{"formula": "low-density a-InGaZnO₄ model with ρ = 5.53 g·cm⁻³", "case": "O atom (bonded to 3 In at 2.03 to 2.19 Å), quenched sample no. 4, free of defects", "xc": "r²SCAN with semicore states", "remark": "such values missed their lab check; a learned potential made the glass", "¹⁷O quadrupole coupling constant (C_Q) [MHz]": -2.82}